Computed values

Ag$_4$Au$_5$Zn (P2/m, No. 10) by HSE06 → theoretical band-gap energy 0.0 eV
La4AgAuSi4 (Cm) by PBEsol → volume per atom 23 Å^3/atom
Pd3Cu2In2 (R-3m) by HSEsol → theoretical band-gap energy 0.0 eV
Ta$_5$Al (C2/m, No. 12), at 3 GPa by PBEsol → volume per atom 17 Å^3/atom
Mg$_2$Hg$_2$S$_3$Se (R3m, No. 160) by mBJ → electron effective mass m* 0.22 mₑ
CrMn$_3$Ni$_2$ (Amm2, No. 38), +2.4% biaxial strain in the (001) plane by MEAM (force field) → E$_{strain}$ 8.694 meV atom⁻¹, mean in-plane stress (negative in compression) 4.712 GPa
Pb4ZnSeTe4 (R3m) by PET-MAD-S 1.6 (machine-learned potential) (remark: without LO-TO splitting) → ω$_{max}$(Γ) 143 cm^-1
S (P2$_1$/c, No. 14) by GLLB-SC → reciprocal of the direction-averaged inverse hole effective mass 1.776 mₑ
CaAgTeCl (R-3m) by r2SCAN+D3(BJ) → electron effective mass m* 0.30 mₑ
Ba$_5$Se$_4$Te (I4/m, No. 87) by PET-OMAD-S+D3(BJ) (machine-learned potential) → lowest optical phonon frequency at Γ (imaginary shown as negative) 46.95 cm^-1
Ti5Al (Cmmm) by LDA → theoretical band-gap energy 0.0 eV
B$_5$PAs$_2$Sb$_2$ (I$\bar{4}$m2, No. 119) by r2SCAN → a 3.474 Å, unit cell dimension c 24.76 Å, ρ$_{calc}$ 5.316 g/cm^3, average nearest-neighbor distance 2.102 Å
CsTaF$_6$ (R$\bar{3}$m, No. 166), on the lattice of RbTaF6 by HSE06 → strong-absorption onset (α = 10 μm⁻¹) 8.815 eV, R(589 nm) 3.534 %, real refractive index (589 nm) 1.463, imaginary part of the refractive index at 589 nm 0.000, real refractive index (193 nm) 1.583, imaginary part of the refractive index at 193 nm 0.000
tetragonal GdNbO$_4$, +2.4% biaxial strain in the (001) plane, other dimensions held by PBEsol → magnetic moment per atom 1.2 Bohr magnetons per atom
Sc$_3$Hf$_2$TaCo$_6$ (Cmmm, No. 65) by PBEsol → formation energy per atom -0.4 eV/atom
Be$_2$Hg$_2$ZnTe$_5$ (I$\bar{4}$m2, No. 119) by HSE06 → theoretical lowest direct bandgap 1.476 eV